Calculated properties

- MgPo (Fm-3m): the relaxation of a second structure type (r2SCAN) ΔEg^DFT (initial phase → ZB phase) 1.27 eV, volumetric change ΔV/V on adopting the sphalerite (B3) structure 27.8 %